{"formula": "O in place of one Si atom 2.7 Å below the Si-terminated hexagonal MoSi2(10-11) surface", "case": "O moves off-site on relaxation", "xc": "rev-vdW-DF2", "remark": "metastable, as the impurity lies lower away from the site", "height of the oxygen atom over the uppermost atoms of the pristine surface [angstrom]": -1.37, "off-center displacement of O [angstrom]": 1.64, "d_min(O–Si) [angstrom]": 1.73, "Bader charge of the oxygen atom [e]": -1.54, "largest atomic displacement in the host lattice [angstrom]": 0.62}
{"formula": "transition state for diffusion of O into the Si-terminated C54-TiSi2(111) surface", "case": "axes a < b < c, the most weakly bound atom of an adsorbed layer of 10.3 O atoms/nm² (7 per cell), with the others left on the surface, between its most stable site on the surface and that up to 2.15 Å deep", "xc": "rev-vdW-DF2", "remark": "the clean surface is partly reconstructed", "height of the oxygen atom over the uppermost atoms of the pristine surface [angstrom]": -3.27, "d_min(O–Si) [angstrom]": 1.70, "d_min(O–Ti) [angstrom]": 1.94, "d(O–O) to the nearest other atom of the adlayer [angstrom]": 3.84, "Bader charge of the oxygen atom [e]": -1.48}